gas-phase dissociative ionization e⁻ + RhMeCl → RhCl + CH3⁺ + 2 e⁻ | PBE0-D3(BJ)//ωB97X-D3(BJ) (remark: not checked against measurements) | thermochemical threshold Eth(0 K) 12.12 eV
baddeleyite-type HfO2, Mn-for-Hf substitution (Mn_{Hf}), charge +1, spin 2, about C1 symmetry, nucleus: Mn with 6 O at 1.84 to 2.07 Å, part of the defect and with the most spin | PBEsol on HSE06 geometries (remark: transition-metal guests' couplings missed their lab check; the ground state is unsure; the orbital term is left out, and may be large) | isotropic hyperfine constant a of ⁵⁵Mn -90.5 MHz | axial hyperfine constant b(⁵⁵Mn) (A∥ = A_iso + 2b) 3.50 MHz
amorphous Si3N4 with 4.3×10¹⁴ cm⁻² NH2 and 4.3×10¹⁴ cm⁻² NH, reaction N-H* + Ru(EtCp)2 → N-Ru(EtCp)* + EtCpH (Ru(EtCp)2 = bis(ethylcyclopentadienyl)ruthenium) at a full inhibitor layer of butylamine (bound by BuNH2 → C4H11N*; 1.7 per nm²), less one molecule per cell,, 1.16 nm² surface unit cell, gas-phase pressure of 10 Pa | transition-state theory on ωB97M-V//r2SCAN+rVV10 (remark: not checked against measurements; an unconfirmed saddle; its edge-sharing tetrahedra may be unusually reactive; one patch of a glass that a learned potential made; the separated products may be too high; the slab has a lower form; with estimated vibrations) | log10(r_net / s⁻¹) per site at 150 °C, competing reactions neglected -24.0 | log10(r_net / s⁻¹) per site at 250 °C, competing reactions neglected -19.7 | log10(r_net / s⁻¹) per site at 350 °C, competing reactions neglected -16.8
missing Cu atom in the fcc Cu(210) surface, without surface reconstruction | RPBE + transition-state theory with r2SCAN vibrations (remark: the same calculation in r2SCAN missed its lab check on pure metals' adatoms; this ideal face wouldn't be stable in equilibrium) | log10 of the defect diffusion coefficient in cm²/s at 300 °C perpendicular to [001] -7.1
layered hexagonal (held flat) AlN with Sc on 27.1% of the cation sites, clamped to the wurtzite phase's (0001) plane at -1% biaxial strain, one quasi-random Al35Sc13N48 cell | r2SCAN+rVV10 (remark: not checked against measurements) | cell length a 3.196 Å | lattice constant c 4.518 Å
SiO2/Si0.75Ge0.25(110) stack with the Si0.75Ge0.25 coherently strained to silicon, Si atom (bonded to 1 H at 1.48 Å and 3 Si at 2.34 to 2.35 Å; 0.7 Å into the Si0.75Ge0.25 from the interface) in a stack | PBEsol ΔSCF on HSE06 geometries (remark: atoms' shifts narrowly missed their lab check; one small model of the interface; the frozen core made Si's shifts 12% too large in test molecules) | Si 2p BE shift (reference: mean peak position inside the Si0.75Ge0.25) -0.20 eV | initial-state ΔBE(Si 2p) vs. mean line in the Si0.75Ge0.25 interior -0.54 eV | final-state (relaxation) component of the Si 2p chemical shift referenced to the mean peak position inside the Si0.75Ge0.25 0.34 eV
F⁻ + Si(OH)2⁺ ion-pair channel of gas-phase SiF(OH)2 under electron impact | PBE0-D3(BJ)//ωB97X-D3(BJ) (remark: not checked against measurements) | thermochemical threshold Eth(0 K) 10.29 eV
In-Ga-Zn oxide (amorphous, 3:1:2 metal atomic ratio), O atom (bonded to 2 In and 1 Ga; 3.02 Å from the defect) at an O vacancy holding one H (charge +1; as H on metal; the missing O was bonded to 2 In and 2 Zn; nearest metals Zn at 1.8 Å, In at 2.1 Å, In at 2.5 Å, Zn at 2.6 Å and In at 3.1 Å) | HSE06 on r2SCAN geometries (remark: such values missed their lab check; a learned potential made the glass) | ¹⁷O quadrupole coupling C_Q (eQV_zz/h) 4.80 MHz
ZnInGaO4 (R3m), Sn-for-Ga substitution (Sn_{Ga}), ordered structure, charge state +1, phonon-carrier scattering neglected, directionally averaged | r2SCAN + T-matrix and Boltzmann transport (remark: this method missed its lab check on dopants that give free carriers; the defect's scattering is probably a little low; the real, disordered material conducts heat much less well) | lattice thermal conductivity (LTC) with 1 × 10^17 defects/cm^3 at T = 300 K 24.8 W/(m K) | lattice component of the thermal conductivity at 300 K with 1 × 10¹⁸ defects per cm³ 24.7 W/(m K) | lattice thermal conductivity κl (300 K, 1e19 defects/cm³) 24.6 W/(m K) | κ_latt(300 K) at a defect concentration of 1×10²⁰ cm⁻³ 23.1 W/(m K) | κL at 300 K with 1 × 10²¹ defects/cm³ 17.1 W/(m K)
amorphous Al2O3 with 7.2 OH/nm², MoCl5 adsorbed on a full inhibitor layer of phenol (bound by phenol + OH* → C6H5O* + H2O; 3.6 per nm²), less one molecule per cell,, 1.11 nm² supercell | transition-state theory on HSE06-D3(BJ)//r2SCAN+rVV10 (remark: not checked against measurements; one patch of a glass that a learned potential made; the slab has a lower form; with estimated vibrations) | kB T² d ln k_des/dT for molecular desorption at 400 °C 1.50 eV | log10 of the first-order rate constant for molecular desorption in s⁻¹ at 250 °C 3.1 | log10 of the first-order rate constant for molecular desorption in s⁻¹ at 400 °C 6.4 | log10 of the first-order rate constant for molecular desorption in s⁻¹ at 550 °C 8.4
O at the Σ3 (111)[1-10] symmetric tilt grain boundary (coherent twin) in fcc Rh, interstitial, 3.2 solute atoms per nm² | r2SCAN meta-GGA (remark: the solute's site lies off the boundary plane) | shortest O-Rh contact 1.91 Å | Bader charge on the oxygen solute -0.87 e | additional expansion perpendicular to the boundary plane vs. the clean boundary 0.24 Å
In-Ga-Zn oxide (amorphous, 2:1:2 metal atomic ratio), O atom (neighbours Ga at 1.87 Å (which has 4 O), Ga at 1.88 Å (4 O), Zn at 2.16 Å (5 O); 1.51 Å from the defect) at an O vacancy (charge +2; the missing O was bonded to 2 In, 1 Ga and 1 Zn; nearest metals Zn at 1.9 Å, Ga at 2.0 Å, In at 2.4 Å, In at 2.6 Å and Ga at 3.3 Å) | r2SCAN meta-GGA (remark: such values missed their lab check; a learned potential made the glass) | ¹⁷O quadrupole coupling C_Q (eQV_zz/h) 5.49 MHz | quadrupole asymmetry parameter η 0.61
La–Ga co-doped polar o-phase Hf0.5Zr0.5O2 (Pca2_1) with La on 3.12% and Ga on 3.12% of cation sites, compensated by vacancies on 1.56% of O sites, zero stress, one Hf15Zr15LaGaO63 special quasirandom structure (SQS) | r2SCAN meta-GGA (remark: not checked against measurements) | theoretical E_gap (counting any defect levels) 4.0 eV
tetragonal MoSi2, Cu-for-Mo substitution (Cu_{Mo}) | r2SCAN meta-GGA (remark: not checked against measurements) | relaxation volume 0.3 Å³ | slope of the defect formation energy versus biaxial strain in the (001) plane (tensile positive) -45 meV/% | strain derivative of the defect formation energy under uniaxial tension along [100] -17 meV/%
amorphous gallium-zinc oxide (1:2 Ga:Zn), Zn atom (neighbours O at 1.92, 1.99 and 2.02 Å; H at 1.64 Å; nearest metal Zn at 2.90 Å; 1.64 Å from the defect) at interstitial H (charge -1; as H on metal; nearest metals Zn at 1.6 Å, Zn at 1.7 Å, Zn at 2.9 Å, Ga at 3.0 Å and Zn at 3.2 Å) | LAK on r2SCAN geometries (remark: such values missed their lab check; a learned potential made the glass; usually not the lowest form at this charge) | electric quadrupole interaction constant C_Q(⁶⁷Zn) -17.3 MHz | quadrupole asymmetry parameter η 0.88
amorphous SiO2 carrying 2.1 O-bound trimethylsilyl groups and 2.1 OH on each square nanometer, etch step (*O)3Si(OH) + HF(g) → (*O)3SiF + H2O(g) (HF replacing OH), Si site, reactant r(Si-O) = 1.60, 1.61, 1.62, 1.65 Å, rupture of the 1.62 Å bond, A_cell = 1.45 nm² | HSE06-D3(BJ)//r2SCAN+rVV10 (remark: not checked against measurements; one patch of a glass that a learned potential made; one site of one small amorphous model) | E_ads of the reactant (negative if bound) -0.46 eV | net energy change from isolated reactants to isolated products -0.07 eV | ΔE (separated reactants → adsorbed products) -0.62 eV | desorption energy E_des of the volatile product 0.55 eV
SiCl3CH3* on Si-terminated IrSi(011) (setting with b < a < c) | r2SCAN+rVV10//rev-vdW-DF2 (remark: the same calculation in rev-vdW-DF2 missed its lab check) | adsorption energy E_ads (negative = bound) -0.57 eV | formation energy (gas-phase reference states: CH4, SiH4, HCl, H2) -3.06 eV
gas-phase dissociative ionization e⁻ + Zr(OtBu)4 → Zr(OtBu)3 + OtBu⁺ (rearranged) + 2 e⁻ | r2SCAN-D4//ωB97X-D3(BJ) (remark: not checked against measurements) | thermochemical threshold Eth(0 K) 10.72 eV
TiAl3 (I4/mmm), V_Ti–F complex | r2SCAN+rVV10 on rescaled r2SCAN geometries (remark: not checked against measurements) | common logarithm of the vacancy content per matrix atom that puts half of the F in F–vacancy complexes at 100 °C -23.2 | common logarithm of the vacancy content per matrix atom that puts half of the F in F–vacancy complexes at 400 °C -13.4 | common logarithm of the vacancy content per matrix atom that puts half of the F in F–vacancy complexes at 800 °C -8.8
amorphous indium-zinc oxide (1:5 In:Zn), O atom (bonded to 4 Zn; 3.21 Å from the defect) (the lower in coupling of 2 such) at an O vacancy (charge 0; the missing O was bonded to 4 Zn; nearest metals Zn at 1.7 Å, Zn at 1.9 Å, Zn at 2.1 Å, Zn at 2.8 Å and Zn at 2.9 Å) | r2SCAN meta-GGA (remark: such values missed their lab check; a learned potential made the glass; it may ionize in a larger cell; the sign means little, as η is near 1) | ¹⁷O quadrupole coupling C_Q (eQV_zz/h) -1.82 MHz | quadrupole asymmetry parameter η 0.96
clean Ru(0001) surface, band of the Al-Cl stretch of Cl bonded to Al and Ru (one mode per cell) at the reacting site after the step AlCl3 → AlCl2* + Cl*, cell area 1.0 nm² | rev-vdW-DF2 (remark: such values missed their lab check in r2SCAN+rVV10; the product may have lower forms) | wave number (harmonic) 336 cm-1
Li2In (Cmcm), r²SCAN geometry, c < a < b setting | r2SCAN + Boltzmann transport with a constant mean free path (remark: not checked against measurements) | orbital magnetoresistance with the field perpendicular to the current (three-axis average, field × mean free path = 100 T nm) 1.8 % | orbital magnetoresistance with the field perpendicular to the current (three-axis average, field × mean free path = 1000 T nm) 35 % | longitudinal Lorentz-force magnetoresistance Δρ/ρ0 (three-axis mean, B × mean free path = 100 T nm) 0.46 % | longitudinal Lorentz-force magnetoresistance Δρ/ρ0 (three-axis mean, B × mean free path = 1000 T nm) 11 %
an interstitial N2 molecule in amorphous In-Ga-Zn oxide (In:Ga:Zn = 10:1:1), at a site beside a void where it rests at charge 0 as an N2 molecule, with N bonded to In at 2.64 Å, and N bonded to In at 2.47 Å, Fermi level at the conduction band minimum, against N2 gas | HISS (remark: a learned potential made the glass; not checked against measurements; without dispersion; one site in one model; includes a lasting rearrangement of the glass) | formation energy of the defect in the 0 charge state 1.67 eV
In-Ga-Zn oxide (amorphous, 1:3:6 metal atomic ratio), O atom (bonded to 1 In and 3 Zn; 3.37 Å from the defect) at an O vacancy (charge 0; the missing O was bonded to 1 Ga and 3 Zn; nearest metals Ga at 1.6 Å, Zn at 1.6 Å, Zn at 1.9 Å, Zn at 2.5 Å and Zn at 3.3 Å) | r2SCAN meta-GGA (remark: not checked against measurements; a learned potential made the glass; with the core hole its sign may differ) | initial-state O 1s core-level binding energy shift relative to the O average in the defect-free film -0.35 eV | initial-state ΔBE(O 1s) vs. the same atom without the defect -0.04 eV